{"formula": "anatase (TiO2)", "case": "vanadium dopant on a Ti site, charge -1, spin 1, about C2v symmetry, nucleus: O with 2 Ti at 1.88 to 1.89 Å and 1 V at 2.07 Å, 2.07 Å from the atom with the most spin", "xc": "HSE06", "isotropic ¹⁷O hyperfine coupling a [MHz]": 1.34, "axial ¹⁷O hyperfine coupling b (A∥ = a + 2b) [MHz]": -1.38, "quadrupole coupling eQVzz/h of ¹⁷O [MHz]": 1.71, "field-gradient asymmetry η": 0.59, "net spin on the atom (in its Voronoi cell) [electrons]": 0.014, "net p spin on the atom (in its PAW sphere) [electrons]": -0.002}
{"formula": "beta-Ga2O3", "case": "Hf–Ca defect pair (HfGa–CaGa), charge +1, spin 1/2, on the Ga site with 6 O at a mean 2.00 Å and the Ga site with 6 O at a mean 2.00 Å, about C1 symmetry, nucleus: O with 2 Ga at 1.91 to 2.07 Å and 1 Ca at 2.29 Å, with the most spin", "xc": "PBEsol on HSE06 geometries", "isotropic ¹⁷O hyperfine coupling a [MHz]": -24.6, "axial ¹⁷O hyperfine coupling b (A∥ = a + 2b) [MHz]": -76.2, "quadrupole coupling eQVzz/h of ¹⁷O [MHz]": -7.03, "net spin on the atom (in its Voronoi cell) [electrons]": 0.521}
{"formula": "HfO2", "sg": "Pca21, no. 29", "case": "Y–Al defect pair (YHf–AlHf), charge -1, spin 1/2, about C1 symmetry, nucleus: O with 2 Hf at 2.05 to 2.09 Å and 1 Y at 2.13 Å, 2.93 Å from the atom with the most spin", "xc": "PBEsol on HSE06 geometries", "remark": "this charge is never the stable one; the electron may be partly the host's own", "isotropic ¹⁷O hyperfine coupling a [MHz]": -2.67, "axial ¹⁷O hyperfine coupling b (A∥ = a + 2b) [MHz]": -4.87, "net spin on the atom (in its Voronoi cell) [electrons]": 0.030}
{"formula": "Si2N2O", "sg": "Cmc21", "case": "F on O's site next to O on N's site, charge +1, spin 1/2, about C1 symmetry, nucleus: O with 2 Si at 1.60 to 1.64 Å, 3.51 Å from the atom with the most spin", "xc": "r2SCAN on HSE06 geometries", "remark": "this charge is never the stable one; in a test radical the isotropic part was over 25% off the all-electron value", "isotropic ¹⁷O hyperfine coupling a [MHz]": -3.21, "axial ¹⁷O hyperfine coupling b (A∥ = a + 2b) [MHz]": -1.87}
{"formula": "sapphire (Al2O3)", "case": "La–Cl defect pair (LaAl–ClO), charge 0, spin 1/2, about C1 symmetry, nucleus: O with 4 Al at 1.86 to 2.09 Å and 1 La at 2.81 Å, 2.81 Å from the atom with the most spin", "xc": "PBEsol on HSE06 geometries", "remark": "this charge is never the stable one", "isotropic ¹⁷O hyperfine coupling a [MHz]": -67.9, "axial ¹⁷O hyperfine coupling b (A∥ = a + 2b) [MHz]": -2.12, "quadrupole coupling eQVzz/h of ¹⁷O [MHz]": 1.20, "net spin on the atom (in its Voronoi cell) [electrons]": 0.033}
{"formula": "m-ZrO2", "case": "Sn dopant on a Zr site (SnZr), charge -1, spin 1/2, about C1 symmetry, nucleus: O with 3 Zr at 2.13 to 2.21 Å and 1 Sn at 2.32 Å, 2.32 Å from the atom with the most spin", "xc": "PBEsol on HSE06 geometries", "remark": "this charge is never the stable one", "isotropic ¹⁷O hyperfine coupling a [MHz]": -81.2, "axial ¹⁷O hyperfine coupling b (A∥ = a + 2b) [MHz]": -10.1, "quadrupole coupling eQVzz/h of ¹⁷O [MHz]": -1.26, "net spin on the atom (in its Voronoi cell) [electrons]": 0.084}
{"formula": "alpha-quartz SiO2", "case": "K–C defect pair (K_i–C_Si), charge 0, spin 1/2, about C1 symmetry, nucleus: O with 1 C at 1.31 Å and 1 Si at 1.62 Å, 1.31 Å from the atom with the most spin", "xc": "PBEsol on HSE06 geometries", "isotropic ¹⁷O hyperfine coupling a [MHz]": -72.7, "axial ¹⁷O hyperfine coupling b (A∥ = a + 2b) [MHz]": -15.7, "quadrupole coupling eQVzz/h of ¹⁷O [MHz]": -9.47, "net spin on the atom (in its Voronoi cell) [electrons]": 0.099}
{"formula": "rutile GeO2", "sg": "P42/mnm", "case": "Al on Ge's site next to Ga on Ge's site, charge -1, spin 1/2, about Cs symmetry, nucleus: O with 1 Ge at 1.95 Å, 1 Al at 1.98 Å and 1 Ga at 2.05 Å, with the most spin", "xc": "PBEsol on HSE06 geometries", "isotropic ¹⁷O hyperfine coupling a [MHz]": -17.2, "axial ¹⁷O hyperfine coupling b (A∥ = a + 2b) [MHz]": -60.9, "quadrupole coupling eQVzz/h of ¹⁷O [MHz]": -2.29, "net spin on the atom (in its Voronoi cell) [electrons]": 0.410}